Simulation summary

Formula & Symmetry & Method & Magnetic moment [μB per atom] \\
\hline
wurtzite beryllium telluride & P63mc & r²SCAN+rVV10 & 0.00 \\
TlSbF8 & P-1 & r²SCAN+rVV10 & 0.00 \\